compound; system; functional; remark; gas-phase electronic energy component of the Gibbs free energy of activation at 25 °C [kJ/mol]; ΔΔG‡_solv (continuum model, 25 °C) [kJ/mol]; ZPE contribution to ΔG‡ at 25 °C [kJ/mol]; thermal correction to ΔH‡ at 25 °C (ZPE not included) [kJ/mol]; entropic barrier −TΔS‡ at 25 °C [kJ/mol]
cleavage of the Si–Sn bond by HF in water for the SiF₃-SnH₃ cluster model of SiGeSn; extra explicit waters: 3, etchant: 1 M, mechanism: associative; ωB97M-V/SMD//B3LYP-D4; this method missed its lab check; 52.2; -45.6; 2.8; 0.1; 50.1
the aqueous cleavage of the Si-N bond of Si(NH2)2(OH)-NH2 (a cluster model of silicon nitride) by F⁻; 3 further explicit waters, etchant at 1 mol/L, associative path; ωB97M-V/SMD//B3LYP-D4; "this method missed its lab check; ωB97M-V's Si-N barriers are far below those from measured etch rates"; -69.5; 54.3; 16.1; -5.6; 64.3
cleavage of the Ge-H bond in GeH₂(GeH₃)-H (Ge cluster model) by aqueous HF₂⁻; reactants plus 3 explicit H2O, etchant conc. 1 M, direct non-adduct route; ωB97M-V/SMD//B3LYP-D4; "this method missed its lab check; ωB97M-V's barriers for Ge and SiGe are far above those from measured etch rates"; 62.7; 21.4; 1.3; 2.3; 44.7
the aqueous cleavage of the Si-Si bond of Si(OH)3-SiH3 (a cluster model of silicon) by HO2⁻ (keeping its O-O bond); 3 further explicit waters, etchant at 1 mol/L, associative path; ωB97M-V/SMD//B3LYP-D4; this method missed its lab check; 21.1; 24.2; -5.0; -0.2; 1.7
reaction of Si(NHSiH₃)₂F-NHSiH₃ (Si3N4 cluster model) with two HF in water to break the Si–N bond; explicit solvation by 3 extra waters, 1 molar etchant in preassociated form, associative channel; ωB97M-V/SMD//B3LYP-D4; "this method missed its lab check; ωB97M-V's Si-N barriers are far below those from measured etch rates"; -17.6; 1.0; 8.1; 2.0; 51.4
Si nitride Si-N bond cleavage by F⁻ (Si(NH₂)F₂-NHSiH₃ cluster, water as solvent); extra explicit waters: 3, etchant: 1 M, mechanism: associative; ωB97M-V/SMD//B3LYP-D4; "this method missed its lab check; ωB97M-V's Si-N barriers are far below those from measured etch rates"; 84.7; -19.4; -3.1; -1.0; 0.7
oxidative reaction of the HO₂⁻ ion with the Ge–Ge linkage of Ge(GeH₃)₂F–GeH₃ (a molecular model of germanium) in aqueous medium; multistep oxidation in 1 M etchant with 3 extra explicit solvent waters; ωB97M-V/SMD//B3LYP-D4; "this method missed its lab check; ωB97M-V's barriers for Ge and SiGe are far above those from measured etch rates"; 79.0; 9.8; -5.3; -1.6; 3.9
the aqueous cleavage of the Si-O bond of Si(OH)3-OAl(OH)2(H2O) (a cluster model of a silicate of Al) by HF; 3 further explicit waters, etchant at 1 mol/L, associative path; ωB97M-V/SMD//B3LYP-D4; "this method missed its lab check; the metal has fewer neighbors than in many solids, so may react far more easily than its film; the metal may hold too few waters; forms with a further bridge, which can be much lower, were left out"; 6.2; 29.5; 9.2; -8.2; 21.4
oxidation of the Ge–Si bond in the SiGe cluster model Ge(OH)₂F-SiH₃ by HO₂⁻ in water; multistep oxidation in 1 M etchant with 3 extra explicit solvent waters; ωB97M-V/SMD//B3LYP-D4; "this method missed its lab check; ωB97M-V's barriers for Ge and SiGe are far above those from measured etch rates"; 124.5; -31.3; -8.8; 1.3; -1.2
splitting of the Si–Br bond in Si(SiH₃)₃–Br (a cluster mimicking Si after halogen-based etching) on reaction with HF under aqueous conditions; extra explicit waters: 2, etchant: 1 M, mechanism: associative; ωB97M-V/SMD//B3LYP-D4; this method missed its lab check; 59.0; -78.8; 10.8; -2.0; 54.8
aqueous cleavage of the Si-N bond of Si(OPO(OH)2)(OH)2-NHSiH3 (a cluster model of nitride in phosphoric acid) by HF; extra explicit waters: 3, etchant: 1 M, mechanism: associative; ωB97M-V/SMD//B3LYP-D4; "this method missed its lab check; ωB97M-V's Si-N barriers are far below those from measured etch rates"; 10.6; -0.3; 9.2; -2.0; 6.0
Si-Si bond breaking in Si(OSiH₃)₂(SiH₃)-SiH₃ (cluster model of Si with a native oxide overlayer, etchant: HF₂⁻, solvent: water); extra explicit waters: 3, etchant: 1 M, mechanism: associative; ωB97M-V/SMD//B3LYP-D4; "this method missed its lab check; B3LYP-D4 and ωB97M-V disagree, so the saddle may be misplaced"; -88.3; 68.8; 13.6; -3.3; 65.8